DFT results

* WSe2 monolayer, one impact of a neutral 15 eV Ar atom, along the surface normal, aim point offset 0.1 Å from the uppermost W atom, line of flight 1.84 Å from a top-layer Se and 1.87 Å from a second top-layer Se, substrate at 0 K, depths positive below the host's highest atom, negative above: r2SCAN molecular dynamics (remark: one trajectory, not a mean) projectile kinetic energy Ek at time 65 fs 3.49 eV, projectile kinetic energy Ek at time 79.5 fs 4.85 eV, projectile kinetic energy Ek at time 92.7 fs 5.17 eV, projectile kinetic energy Ek at time 105.7 fs 5.23 eV
* reconstructed F-terminated amorphous SiO2, one impact of a neutral 50 eV Ar atom, incident at 30° from the normal, on a line that passes 1.22 Å from F at the top and 0.88 Å from O 3.1 Å below the top, slab at 0 K, depths below the host's highest atom, negative above it: r2SCAN molecular dynamics (remark: one trajectory, not a mean; a learned potential made the glass) projectile kinetic energy Ek at time 27.7 fs 39.74 eV, projectile kinetic energy Ek at time 32.4 fs 39.84 eV, projectile kinetic energy Ek at time 49.6 fs 19.79 eV, projectile kinetic energy Ek at time 53.8 fs 16.89 eV, projectile kinetic energy Ek at time 90.7 fs 12.66 eV, projectile kinetic energy Ek at time 127.4 fs 4.67 eV